Calculated properties

crystal	space group	case	theory	remark	result	experimental value
Zr₂HfScN	P2/m, monoclinic	Sn_{Zr} defect, 1 in every 12 substituted	DFT-HSE06	-	density of states N(E) averaged over approximately E_F ± 0.4 eV 0.639 states/eV per atom	-
Co₂Mn	Cmcm, orthorhombic	(001) facet, film 9.7 angstroms in thickness	vdW-DF2	-	net magnetic moment μ 0.30 μB per atom	-
Ti2Nb4Ni9	Cm	-	DFT-HSE06	-	heat of formation -0.12 eV per atom	-
WV₃Zr₂	R-3m, rhombohedral	v_{V}⁰ defect, simulation box of 24 atoms	rVV10	-	density of states N(E) averaged over approximately E_F ± 0.4 eV 1.383 states/eV per atom	-
α-Sr2VO4	I4/mmm	-	DFT-PBEsol	-	heat of formation -2.87 eV per atom	-
AlGa₂Pt₂	P-3m1, trigonal	Si_{Ga} defect, 1 in every 18 substituted	DFT-PBEsol	-	substitutional energy 0.28 eV	-
tetragonal TiZn₂O₄	-	Ga_{Ti} defect, 1 in every 4 substituted	PBEsol+U	-	calculated largest energy gap near the Fermi level 2.749 eV; calculated occupied-unoccupied gap 0.000 eV	undoped TiZn2O4 (cubic inverse spinel, Fd-3m): optical gap = 3.44 eV (direct Tauc plot, phase assigned within multiphase powder, diffuse reflectance Tauc plot)
InGa2As2Sb	Imm2	(100) surface, 4.2 Å film	DFT-HSE06	-	calculated E_g 1.91 eV	-
YLa₂Sb₂	P4/mbm, tetragonal	-	PET-OMAD-S (machine-learned potential)	-	heat of formation -1.03 eV per atom	-
Pd₃Pt₄Ru	I4/mmm, tetragonal	(100) facet, film 5.8 angstroms in thickness	DFT-r2SCAN	-	density of states N(E) averaged over approximately E_F ± 0.2 eV 1.702 states/eV per atom	-
ZnNi₂Co	R-3m, rhombohedral	(10-10) facet, film 5.8 angstroms in thickness	DFT-r2SCAN	-	work function φ 4.56 eV	-
LuAgTe2	P-421m	(001) surface, 9.2 Å film	DFT-PBEsol	-	valence band maximum below the vacuum level 5.37 eV	-
Ti3TaMn2	-	(101) film, about 11 Å thick (on the ordered crystal's own axes)	DFT-PBEsol	-	work function φ 3.83 eV	-
Ni₃RhSe₈	P-3m1, trigonal	Se_{Ni}⁰ defect, pure-element reservoirs, 36-atom supercell	rVV10	-	E_f 1.47 eV	-
TiAl₂SrO₆	C2/c, monoclinic	-	TM	doubtful	m_e* 0.66 m₀	-
Zn₂HgMg₃Cd₂S₈	C2, monoclinic	-	DFT-PBEsol	-	calculated E_g 1.63 eV	-
SnAuPd₃Sr₂Ge₃	Cm, monoclinic	-	DFT-r2SCAN	-	volume per atom 21.0 Å3/atom	-
Al₃BP₂As₂	R3m, rhombohedral	V_{B}⁰ defect, simulation box of 32 atoms	DFT-HSE06	-	calculated largest energy gap near the Fermi level 0.395 eV; calculated occupied-unoccupied gap 0.000 eV	-
Al₄PtRhCo	C2/m, monoclinic	-	SevenNet-l3i5 (machine-learned potential)	-	ΔE_mix vs. R-3m Co₂PtAl₄ and R-3m Rh₂PtAl₄ -0.475 meV atom⁻¹	-
RhCoV₅Nb	Pmm2, orthorhombic	-	DFT-r2SCAN	-	density of states N(E) averaged over approximately E_F ± 0.4 eV 0.953 states/eV per atom; G_H 106.6 GPa; Hill-averaged Young's modulus 275.9 GPa; ΔE_mix vs. Pm-3 Nb₆CoRh and Pm-3 V₆CoRh 36.48 meV atom⁻¹; Voigt-Reuss-Hill Poisson ratio ν_VRH 0.293; v_L (polycrystal) 6.830 km/s	-
AlGa₃Ag	P6₃mc, hexagonal	(10-10) facet, film 5.1 angstroms in thickness	WC	doubtful: it includes the strain energy of another functional's geometry	surface energy per unit area 0.74 J m⁻²	-
ordered Hf₀.₅Ti₀.₅Br₃	P-31m, trigonal	Hᵢ⁰ defect, pure-element reservoirs, 24-atom supercell	vdW-DF2	doubtful: it includes the strain energy of another functional's geometry	E_f 0.93 eV	-
VBaF₆	R-3m, rhombohedral	-	DFT-PBEsol	-	min. optical phonon freq. at Γ (imag. as negative) 19.80 cm⁻¹	-
SnTiS₄	Imma, orthorhombic	-	DFT (LDA)	-	volume per atom 20.4 Å3/atom	-
Ga4N2PAs	Cm	-	MS-B86bl	doubtful: it includes the strain energy of another functional's geometry	heat of formation -0.05 eV per atom	-
quadruple perovskite Al₄Mn₃YO₁₂	-	-	PBEsol+SOC	not the ground state	largest local magnetic moment (spin contribution) 3.645 Bohr magnetons; maximum magnitude of the site-projected orbital moment 0.023 Bohr magnetons	-
HfScN	P3m1, trigonal	(11-20) facet, film 8.0 angstroms in thickness	HISS	-	density of states N(E) averaged over approximately E_F ± 0.2 eV 0.518 states/eV per atom	-
chalcopyrite InCuTe₂	-	Si_{In} defect, 1 in every 8 substituted	DFT-PBEsol	-	substitutional energy 1.52 eV	-
Pt₃HfS₈	C2/m, monoclinic	freestanding sheet, thickness of 2 layers	HSE06+D3	-	valence band maximum below the vacuum level 6.74 eV	-
KBaBi	-	(11-20) film, about 12 Å thick, with Au for the outermost K	DFT-r2SCAN	-	calculated E_g 0.00 eV	-
Ta7Mo	I4/mmm	(100) surface, 11.5 Å film	DFT-r2SCAN	-	density of states N(E) averaged over approximately E_F ± 0.2 eV 1.180 states/eV per atom	-
TlNaFr₂F₆	Fm-3m, cubic	-	DFT-r2SCAN	-	heat of formation -2.65 eV per atom	-